Within DFT-r2SCAN, orthorhombic Ba3Ti2O7 (Fmm2, orthorhombic) is found to have a spontaneous polarization of 26.4 μC/cm², an upper bound on the polarization switching barrier of 2.4 meV/atom, an upper bound to the double-well depth of the polar distortion of 2.4 meV/atom, an ideal polarisation reversal field (upper limit) of 1.6 MV/cm and an energy of the nonpolar reference structure relative to the polar phase of 2.4 meV/atom.
Within DFT-r2SCAN, orthorhombic Ca2CdP2 (Cmc2_1, orthorhombic) is found to have a spontaneous polarization of 14.2 μC/cm², an upper bound on the polarization switching barrier of 82.7 meV/atom, an upper bound to the double-well depth of the polar distortion of 82.7 meV/atom, an ideal polarisation reversal field (upper limit) of 66.3 MV/cm and an energy of the nonpolar reference structure relative to the polar phase of 82.7 meV/atom.